Calculated properties

1. Sn2SSe3 in P21/m: LAK calculated band-gap energy 1.27 eV
2. Ru2Cu3Al5 in C2/m, (100) face, 6.1 Å thin film: GGA-PBEsol work function φ 4.60 eV